Calculations on Rh3Ir [I4/mmm, #139] with r²SCAN (remark: metallic, and in good metals electrons carry most of the heat) yield an electronic heat conductivity λ_e at 300 K by the Wiedemann–Franz–Lorenz law of 120 W/m·K, a ratio of bulk to shear moduli (K/G) of 1.68, a longitudinal speed of sound of 6.06 km s⁻¹, a shear wave velocity of 3.49 km s⁻¹, a v_m of 3.87 km s⁻¹, a Debye temperature of 481 K and a κ_min of 1.3 W/m·K.

With r²SCAN, we obtain for ordered ScSe0.75S0.25 [Cmmm, #65] (remark: metallic, and in good metals electrons carry most of the heat) an electronic heat conductivity λ_e at 300 K by the Wiedemann–Franz–Lorenz law of 12 W/m·K, a ratio of bulk to shear moduli (K/G) of 1.95, a longitudinal speed of sound of 5.70 km s⁻¹, a shear wave velocity of 3.15 km s⁻¹, a v_m of 3.51 km s⁻¹, a Debye temperature of 387 K and a κ_min of 0.91 W/m·K.

With r²SCAN, we obtain for Sc2AgZn [Cmcm, #63] (remark: metallic, and in good metals electrons carry most of the heat) an electronic heat conductivity λ_e at 300 K by the Wiedemann–Franz–Lorenz law of 22 W/m·K, a ratio of bulk to shear moduli (K/G) of 2.30, a longitudinal speed of sound of 4.86 km s⁻¹, a shear wave velocity of 2.55 km s⁻¹, a v_m of 2.85 km s⁻¹, a Debye temperature of 317 K and a κ_min of 0.77 W/m·K.

With r²SCAN, we obtain for Sc6Te2S [C2/m] (remark: metallic, and in good metals electrons carry most of the heat) an electronic heat conductivity λ_e at 300 K by the Wiedemann–Franz–Lorenz law of 8.5 W/m·K, a ratio of bulk to shear moduli (K/G) of 1.71, a longitudinal speed of sound of 5.44 km s⁻¹, a shear wave velocity of 3.12 km s⁻¹, a v_m of 3.46 km s⁻¹, a Debye temperature of 367 K and a κ_min of 0.83 W/m·K.

Calculations on A15 Mo3Os [Pm-3n] with r²SCAN (remark: metallic, and in good metals electrons carry most of the heat) yield an electronic heat conductivity λ_e at 300 K by the Wiedemann–Franz–Lorenz law of 11 W/m·K, a ratio of bulk to shear moduli (K/G) of 2.39, a longitudinal speed of sound of 6.07 km s⁻¹, a shear wave velocity of 3.14 km s⁻¹, a v_m of 3.52 km s⁻¹, a Debye temperature of 422 K and a κ_min of 1.1 W/m·K.

With r²SCAN, we obtain for NiAl5 [I4/mcm, #140] (remark: metallic, and in good metals electrons carry most of the heat) an electronic heat conductivity λ_e at 300 K by the Wiedemann–Franz–Lorenz law of 52 W/m·K, a ratio of bulk to shear moduli (K/G) of 1.75, a longitudinal speed of sound of 7.28 km s⁻¹, a shear wave velocity of 4.15 km s⁻¹, a v_m of 4.61 km s⁻¹, a Debye temperature of 551 K and a κ_min of 1.4 W/m·K.

Calculations on Zr3Cu4Ge2 [P-62m, #189] with r²SCAN (remark: metallic, and in good metals electrons carry most of the heat) yield an electronic heat conductivity λ_e at 300 K by the Wiedemann–Franz–Lorenz law of 9.5 W/m·K, a ratio of bulk to shear moduli (K/G) of 1.84, a longitudinal speed of sound of 5.65 km s⁻¹, a shear wave velocity of 3.17 km s⁻¹, a v_m of 3.53 km s⁻¹, a Debye temperature of 418 K and a κ_min of 1.1 W/m·K.

Calculations on MgPd2 [Pnma, #62] with r²SCAN (remark: metallic, and in good metals electrons carry most of the heat) yield an electronic heat conductivity λ_e at 300 K by the Wiedemann–Franz–Lorenz law of 150 W/m·K, a ratio of bulk to shear moduli (K/G) of 2.94, a longitudinal speed of sound of 4.65 km s⁻¹, a shear wave velocity of 2.25 km s⁻¹, a v_m of 2.53 km s⁻¹, a Debye temperature of 303 K and a κ_min of 0.83 W/m·K.

With r²SCAN, we obtain for A15 elemental tantalum (remark: metallic, and in good metals electrons carry most of the heat) an electronic heat conductivity λ_e at 300 K by the Wiedemann–Franz–Lorenz law of 8.9 W/m·K, a ratio of bulk to shear moduli (K/G) of 2.95, a longitudinal speed of sound of 4.29 km s⁻¹, a shear wave velocity of 2.07 km s⁻¹, a v_m of 2.33 km s⁻¹, a Debye temperature of 263 K and a κ_min of 0.67 W/m·K. In experiments on Ta (Im-3m), the longitudinal speed of sound is 4.1 km/s (polycrystal, 293 K), the transverse speed of sound is 2036 m/s (293 K) and the Debye temperature is 228 K (resistivity).

With r²SCAN, we obtain for Zr6Pd7Al16 [Fm-3m] (remark: metallic, and in good metals electrons carry most of the heat) an electronic heat conductivity λ_e at 300 K by the Wiedemann–Franz–Lorenz law of 15 W/m·K, a ratio of bulk to shear moduli (K/G) of 1.57, a longitudinal speed of sound of 6.57 km s⁻¹, a shear wave velocity of 3.86 km s⁻¹, a v_m of 4.28 km s⁻¹, a Debye temperature of 502 K and a κ_min of 1.2 W/m·K.

Calculations on ZrCuGe2 [P4/nmm, #129] with r²SCAN (remark: metallic, and in good metals electrons carry most of the heat) yield an electronic heat conductivity λ_e at 300 K by the Wiedemann–Franz–Lorenz law of 31 W/m·K, a ratio of bulk to shear moduli (K/G) of 1.61, a longitudinal speed of sound of 5.53 km s⁻¹, a shear wave velocity of 3.22 km s⁻¹, a v_m of 3.58 km s⁻¹, a Debye temperature of 418 K and a κ_min of 1.0 W/m·K.

Calculations on Hf2GaN [R3m, #160] with r²SCAN (remark: metallic, and in good metals electrons carry most of the heat) yield an electronic heat conductivity λ_e at 300 K by the Wiedemann–Franz–Lorenz law of 31 W/m·K, a ratio of bulk to shear moduli (K/G) of 1.49, a longitudinal speed of sound of 5.17 km s⁻¹, a shear wave velocity of 3.08 km s⁻¹, a v_m of 3.41 km s⁻¹, a Debye temperature of 407 K and a κ_min of 1.0 W/m·K.

Calculations on ZrPtGa5 [P4/mmm, #123] with r²SCAN (remark: metallic, and in good metals electrons carry most of the heat) yield a carrier thermal conductivity LσT at 300 K calculated with PBEsol of 13 W/m·K, a ratio of bulk to shear moduli (K/G) of 2.94, a longitudinal speed of sound of 4.36 km s⁻¹, a shear wave velocity of 2.11 km s⁻¹, a v_m of 2.37 km s⁻¹, a Debye temperature of 273 K and a κ_min of 0.71 W/m·K.

Calculations on V5B6 [Cmmm] with r²SCAN (remark: metallic, and in good metals electrons carry most of the heat) yield an electronic heat conductivity λ_e at 300 K by the Wiedemann–Franz–Lorenz law of 58 W/m·K, a ratio of bulk to shear moduli (K/G) of 1.17, a longitudinal speed of sound of 10.6 km s⁻¹, a shear wave velocity of 6.68 km s⁻¹, a v_m of 7.34 km s⁻¹, a Debye temperature of 1066 K and a κ_min of 3.2 W/m·K.

With r²SCAN, we obtain for La2Pd2Sn [Immm] (remark: metallic, and in good metals electrons carry most of the heat) an electronic heat conductivity λ_e at 300 K by the Wiedemann–Franz–Lorenz law of 15 W/m·K, a ratio of bulk to shear moduli (K/G) of 3.05, a longitudinal speed of sound of 3.76 km s⁻¹, a shear wave velocity of 1.80 km s⁻¹, a v_m of 2.02 km s⁻¹, a Debye temperature of 207 K and a κ_min of 0.49 W/m·K.

With r²SCAN, we obtain for Ta3Nb3Ir2 [R32] (remark: metallic, and in good metals electrons carry most of the heat) an electronic heat conductivity λ_e at 300 K by the Wiedemann–Franz–Lorenz law of 33 W/m·K, a ratio of bulk to shear moduli (K/G) of 2.00, a longitudinal speed of sound of 5.29 km s⁻¹, a shear wave velocity of 2.90 km s⁻¹, a v_m of 3.23 km s⁻¹, a Debye temperature of 374 K and a κ_min of 0.93 W/m·K.

Calculations on MgAg2In [Fm-3m, #225] with r²SCAN (remark: metallic, and in good metals electrons carry most of the heat) yield an electronic heat conductivity λ_e at 300 K by the Wiedemann–Franz–Lorenz law of 120 W/m·K, a ratio of bulk to shear moduli (K/G) of 3.09, a longitudinal speed of sound of 3.82 km s⁻¹, a shear wave velocity of 1.82 km s⁻¹, a v_m of 2.04 km s⁻¹, a Debye temperature of 229 K and a κ_min of 0.59 W/m·K.

With r²SCAN, we obtain for HfZrZn2 [P4/mmm] (remark: metallic, and in good metals electrons carry most of the heat) an electronic heat conductivity λ_e at 300 K by the Wiedemann–Franz–Lorenz law of 31 W/m·K, a ratio of bulk to shear moduli (K/G) of 2.19, a longitudinal speed of sound of 4.57 km s⁻¹, a shear wave velocity of 2.43 km s⁻¹, a v_m of 2.72 km s⁻¹, a Debye temperature of 309 K and a κ_min of 0.77 W/m·K.

With r²SCAN, we obtain for MgAgAu2Al2 [P-3m1, #164] (remark: metallic, and in good metals electrons carry most of the heat) an electronic heat conductivity λ_e at 300 K by the Wiedemann–Franz–Lorenz law of 84 W/m·K, a ratio of bulk to shear moduli (K/G) of 2.81, a longitudinal speed of sound of 4.02 km s⁻¹, a shear wave velocity of 1.98 km s⁻¹, a v_m of 2.22 km s⁻¹, a Debye temperature of 258 K and a κ_min of 0.68 W/m·K.

Calculations on TbRhSn [P-62m, #189] with r²SCAN (remark: metallic, and in good metals electrons carry most of the heat) yield an electronic heat conductivity λ_e at 300 K by the Wiedemann–Franz–Lorenz law of 11 W/m·K, a ratio of bulk to shear moduli (K/G) of 2.86, a longitudinal speed of sound of 4.13 km s⁻¹, a shear wave velocity of 2.02 km s⁻¹, a v_m of 2.26 km s⁻¹, a Debye temperature of 244 K and a κ_min of 0.60 W/m·K.

With r²SCAN, we obtain for YNi2Cu4 [I4/mmm, #139] (remark: metallic, and in good metals electrons carry most of the heat) an electronic heat conductivity λ_e at 300 K by the Wiedemann–Franz–Lorenz law of 56 W/m·K, a ratio of bulk to shear moduli (K/G) of 2.81, a longitudinal speed of sound of 5.06 km s⁻¹, a shear wave velocity of 2.48 km s⁻¹, a v_m of 2.79 km s⁻¹, a Debye temperature of 351 K and a κ_min of 0.99 W/m·K.

Calculations on Ni2Zn3Ge [Fd-3m, #227] with r²SCAN (remark: metallic, and in good metals electrons carry most of the heat) yield an electronic heat conductivity λ_e at 300 K by the Wiedemann–Franz–Lorenz law of 43 W/m·K, a ratio of bulk to shear moduli (K/G) of 2.62, a longitudinal speed of sound of 5.07 km s⁻¹, a shear wave velocity of 2.55 km s⁻¹, a v_m of 2.86 km s⁻¹, a Debye temperature of 362 K and a κ_min of 1.0 W/m·K.

Calculations on Ni2Si [Pmmn] with r²SCAN (remark: metallic, and in good metals electrons carry most of the heat) yield an electronic heat conductivity λ_e at 300 K by the Wiedemann–Franz–Lorenz law of 63 W/m·K, a ratio of bulk to shear moduli (K/G) of 2.60, a longitudinal speed of sound of 6.57 km s⁻¹, a shear wave velocity of 3.31 km s⁻¹, a v_m of 3.71 km s⁻¹, a Debye temperature of 501 K and a κ_min of 1.5 W/m·K.

With r²SCAN, we obtain for BaCuAl2 [Cmcm] (remark: metallic, and in good metals electrons carry most of the heat) an electronic heat conductivity λ_e at 300 K by the Wiedemann–Franz–Lorenz law of 27 W/m·K, a ratio of bulk to shear moduli (K/G) of 1.54, a longitudinal speed of sound of 4.56 km s⁻¹, a shear wave velocity of 2.69 km s⁻¹, a v_m of 2.98 km s⁻¹, a Debye temperature of 309 K and a κ_min of 0.67 W/m·K.

Calculations on NdAuIn [P-62m, #189] with r²SCAN (remark: metallic, and in good metals electrons carry most of the heat) yield an electronic heat conductivity λ_e at 300 K by the Wiedemann–Franz–Lorenz law of 16 W/m·K, a ratio of bulk to shear moduli (K/G) of 2.92, a longitudinal speed of sound of 3.47 km s⁻¹, a shear wave velocity of 1.68 km s⁻¹, a v_m of 1.89 km s⁻¹, a Debye temperature of 194 K and a κ_min of 0.45 W/m·K.

With r²SCAN, we obtain for BaCuZn2 [R3m] (remark: metallic, and in good metals electrons carry most of the heat) an electronic heat conductivity λ_e at 300 K by the Wiedemann–Franz–Lorenz law of 25 W/m·K, a ratio of bulk to shear moduli (K/G) of 3.41, a longitudinal speed of sound of 3.36 km s⁻¹, a shear wave velocity of 1.54 km s⁻¹, a v_m of 1.74 km s⁻¹, a Debye temperature of 181 K and a κ_min of 0.44 W/m·K.

With r²SCAN, we obtain for Hf6CN [P-31c, #163] (remark: metallic, and in good metals electrons carry most of the heat) an electronic heat conductivity λ_e at 300 K by the Wiedemann–Franz–Lorenz law of 5.3 W/m·K, a ratio of bulk to shear moduli (K/G) of 2.04, a longitudinal speed of sound of 4.46 km s⁻¹, a shear wave velocity of 2.43 km s⁻¹, a v_m of 2.71 km s⁻¹, a Debye temperature of 309 K and a κ_min of 0.76 W/m·K.

Calculations on LaCu2Ga3 [P6/mmm, #191] with r²SCAN (remark: metallic, and in good metals electrons carry most of the heat) yield an electronic heat conductivity λ_e at 300 K by the Wiedemann–Franz–Lorenz law of 46 W/m·K, a ratio of bulk to shear moduli (K/G) of 1.83, a longitudinal speed of sound of 4.69 km s⁻¹, a shear wave velocity of 2.63 km s⁻¹, a v_m of 2.93 km s⁻¹, a Debye temperature of 337 K and a κ_min of 0.83 W/m·K.

Calculations on Au2InGa2 [P63/mmc] with r²SCAN (remark: metallic, and in good metals electrons carry most of the heat) yield an electronic heat conductivity λ_e at 300 K by the Wiedemann–Franz–Lorenz law of 61 W/m·K, a ratio of bulk to shear moduli (K/G) of 3.92, a longitudinal speed of sound of 3.37 km s⁻¹, a shear wave velocity of 1.47 km s⁻¹, a v_m of 1.66 km s⁻¹, a Debye temperature of 182 K and a κ_min of 0.47 W/m·K.

Calculations on NiIr3Si2 [P-4m2, #115] with r²SCAN (remark: metallic, and in good metals electrons carry most of the heat) yield a carrier thermal conductivity LσT at 300 K calculated with PBEsol of 88 W/m·K, a ratio of bulk to shear moduli (K/G) of 3.11, a longitudinal speed of sound of 5.13 km s⁻¹, a shear wave velocity of 2.43 km s⁻¹, a v_m of 2.74 km s⁻¹, a Debye temperature of 337 K and a κ_min of 0.95 W/m·K.

With r²SCAN, we obtain for CaIn [I4/mmm, #139] (remark: metallic, and in good metals electrons carry most of the heat) an electronic heat conductivity λ_e at 300 K by the Wiedemann–Franz–Lorenz law of 29 W/m·K, a ratio of bulk to shear moduli (K/G) of 1.59, a longitudinal speed of sound of 3.91 km s⁻¹, a shear wave velocity of 2.29 km s⁻¹, a v_m of 2.54 km s⁻¹, a Debye temperature of 248 K and a κ_min of 0.51 W/m·K.

Calculations on Sc3Sb2Te [Immm, #71] with r2SCAN+rVV10 (remark: metallic, and in good metals electrons carry most of the heat) yield a Wiedemann–Franz estimate of the electron thermal conductivity in r2SCAN at 300 K of 35 W/m·K, a ratio of bulk to shear moduli (K/G) of 1.62, a longitudinal speed of sound of 4.83 km s⁻¹, a shear wave velocity of 2.81 km s⁻¹, a v_m of 3.12 km s⁻¹, a Debye temperature of 317 K and a κ_min of 0.68 W/m·K.